Simulation summary

Crystal & Symmetry & Case & Method & Remark & Result \\
\hline
hexagonal LuNiPb & P6_3mc & under 8 GPa & TM & - & density of states N(E) averaged over approximately EF ± 0.2 eV 0.649 states/eV per atom \\
tetragonal Au2AgZn & P4/mmm & - & LDA & - & density of states N(E) averaged over approximately EF ± 0.2 eV 0.284 states/eV per atom; mean magnitude of the group velocity on the Fermi surface 9.927 10⁵ m/s \\
Rh5Al3 & Cmmm & - & r2SCAN & - & density of states N(E) averaged over approximately EF ± 0.2 eV 0.534 states/eV per atom \\
monoclinic Zr4RhPdP2 & Pm & - & PBEsol & - & density of states N(E) averaged over approximately EF ± 0.2 eV 0.677 states/eV per atom \\
trigonal Hf2TiW3C2 & P3m1 & +2.25% biaxial strain in (0001), no Poisson relaxation & vdW-DF-cx & - & density of states N(E) averaged over approximately EF ± 0.2 eV 1.007 states/eV per atom \\
orthorhombic Mg3Au2Zn & Cmmm & ε_[010] = -1%, uniaxial & TM & doubtful: the k-mesh, or the interpolation on it, may be too coarse & density of states N(E) averaged over approximately EF ± 0.2 eV 0.261 states/eV per atom \\
hexagonal SrIn & P6_3/mmc & - & HSE06 & doubtful & density of states N(E) averaged over approximately EF ± 0.2 eV 0.437 states/eV per atom \\
orthorhombic CsRbAuBr4 & Pmmm & - & PBEsol & - & density of states N(E) averaged over approximately EF ± 0.2 eV 0.388 states/eV per atom \\
hexagonal MnPtFe6 & P-6m2 & - & HSE06 & - & density of states N(E) averaged over approximately EF ± 0.2 eV 0.366 states/eV per atom; near-EF spin polarization -46.31 %; maximum site-projected spin moment 3.912 μ_B \\
tetragonal Th2CrSnN2As2 & P-4m2 & - & r2SCAN & - & density of states N(E) averaged over approximately EF ± 0.2 eV 0.372 states/eV per atom; near-EF spin polarization -43.78 %; maximum site-projected spin moment 3.837 μ_B \\
trigonal Si4GeSn3 & P3m1 & (0001) in-plane biaxial strain of -0.8% & WC & - & density of states N(E) averaged over approximately EF ± 0.2 eV 0.026 states/eV per atom \\
orthorhombic Pt3Sn & Pmmn & at the lattice parameters of Ni3Sn & BLYP & - & density of states N(E) averaged over approximately EF ± 0.2 eV 0.302 states/eV per atom \\
monoclinic NiSbSe4 & C2/m & under 0.5 GPa & optB88-vdW & - & density of states N(E) averaged over approximately EF ± 0.2 eV 0.617 states/eV per atom \\
tetragonal FeCoIn & I4mm & - & WC & - & density of states N(E) averaged over approximately EF ± 0.2 eV 0.745 states/eV per atom; mean magnitude of the group velocity on the Fermi surface 3.446 10⁵ m/s; near-EF spin polarization -48.12 %; maximum site-projected spin moment 2.449 μ_B; magnetocrystalline anisotropy energy (MAE, easy axis positive) -0.028 meV/atom; magnetocrystalline anisotropy energy density (positive for an easy axis) -0.323 MJ/m³ \\
orthorhombic TiZr2C2 & Immm & - & PBEsol & - & density of states N(E) averaged over approximately EF ± 0.2 eV 0.510 states/eV per atom; Voigt–Reuss–Hill shear modulus 107.7 GPa; E_Hill 267.6 GPa; Poisson's ratio νH in the Hill approximation 0.242; longitudinal wave velocity of the polycrystalline aggregate 7.256 km/s; vt (polycrystal) 4.231 km/s \\
orthorhombic MnPt4Cd3 & Pmmm & at the lattice parameters of MnPt4Zn3 & BEEF-vdW & - & density of states N(E) averaged over approximately EF ± 0.2 eV 0.244 states/eV per atom; near-EF spin polarization -14.92 %; maximum site-projected spin moment 3.790 μ_B \\
A15 Cr3Ru & - & - & HSEsol & - & density of states N(E) averaged over approximately EF ± 0.2 eV 0.971 states/eV per atom; Voigt–Reuss–Hill shear modulus 113.0 GPa; E_Hill 303.1 GPa; single-crystal elastic constant C11 496.2 GPa; single-crystal elastic constant C12 228.6 GPa; single-crystal elastic constant C44 101.0 GPa \\
rhombohedral Co3Ni2Cu2 & R3m & under 6 GPa & r2SCAN & - & density of states N(E) averaged over approximately EF ± 0.2 eV 0.758 states/eV per atom; near-EF spin polarization -65.36 %; maximum site-projected spin moment 1.879 μ_B \\
C15 CaNi2 & Fd-3m & - & PBEsol+SOC & - & density of states N(E) averaged over approximately EF ± 0.2 eV 0.887 states/eV per atom \\
hexagonal LaAg3Al2 & P6/mmm & - & PBEsol+SOC & - & density of states N(E) averaged over approximately EF ± 0.2 eV 0.552 states/eV per atom \\
tetragonal RuNiAl2 & P4/mmm & - & SCAN & - & density of states N(E) averaged over approximately EF ± 0.2 eV 0.334 states/eV per atom; mean magnitude of the group velocity on the Fermi surface 5.485 10⁵ m/s \\
monoclinic PdAuAg2Sn6 & P2 & - & HSE06 & - & density of states N(E) averaged over approximately EF ± 0.2 eV 0.327 states/eV per atom \\
cubic MgCoIrSn & F-43m & at the lattice parameters of MgRuIrSn & r2SCAN & - & density of states N(E) averaged over approximately EF ± 0.2 eV 0.463 states/eV per atom; mean magnitude of the group velocity on the Fermi surface 5.833 10⁵ m/s; near-EF spin polarization -6.09 %; Voigt–Reuss–Hill shear modulus 58.54 GPa; E_Hill 152.5 GPa; single-crystal elastic constant C11 169.2 GPa \\
monoclinic IrHgTe4 & P2/m & - & v2-sregTM & - & density of states N(E) averaged over approximately EF ± 0.2 eV 0.454 states/eV per atom \\
tetragonal LaV2Si2C & P4/mmm & - & WC & - & density of states N(E) averaged over approximately EF ± 0.2 eV 0.606 states/eV per atom \\
orthorhombic SbSe & Imm2 & - & HSE06+D3(BJ) & doubtful: the k-mesh, or the interpolation on it, may be too coarse & density of states N(E) averaged over approximately EF ± 0.2 eV 0.017 states/eV per atom \\
tetragonal MnFe2Pt2Ni5 & P4/mmm & - & BEEF-vdW & - & density of states N(E) averaged over approximately EF ± 0.2 eV 1.172 states/eV per atom; near-EF spin polarization -49.96 %; maximum site-projected spin moment 3.525 μ_B \\
orthorhombic MgZnLa2Ge2 & Immm & at the lattice parameters of MgZnLa2Sn2 & PBEsol & - & density of states N(E) averaged over approximately EF ± 0.2 eV 0.509 states/eV per atom; Voigt–Reuss–Hill shear modulus 29.97 GPa; E_Hill 70.10 GPa; Poisson's ratio νH in the Hill approximation 0.170; longitudinal wave velocity of the polycrystalline aggregate 3.754 km/s; vt (polycrystal) 2.368 km/s \\
hexagonal GeSe & P6_3/mmc & - & PBEsol & - & density of states N(E) averaged over approximately EF ± 0.2 eV 0.251 states/eV per atom; mean magnitude of the group velocity on the Fermi surface 4.991 10⁵ m/s \\
hexagonal Ta4Nb3 & P6/mmm & at the lattice parameters of Ta4V3 & r2SCAN & - & density of states N(E) averaged over approximately EF ± 0.2 eV 0.745 states/eV per atom; Voigt–Reuss–Hill shear modulus 83.95 GPa; E_Hill 230.6 GPa; single-crystal elastic constant C11 443.2 GPa; single-crystal elastic constant C12 256.1 GPa; single-crystal elastic constant C13 207.3 GPa \\
Ru3Si & Fm-3m & - & WC & - & density of states N(E) averaged over approximately EF ± 0.2 eV 1.339 states/eV per atom; mean magnitude of the group velocity on the Fermi surface 2.449 10⁵ m/s; near-EF spin polarization 7.21 %; maximum site-projected spin moment 0.922 μ_B \\
tetragonal RuCoIr6 & P4/mmm & under 5 GPa & vdW-DF3-opt2 & - & density of states N(E) averaged over approximately EF ± 0.2 eV 1.112 states/eV per atom \\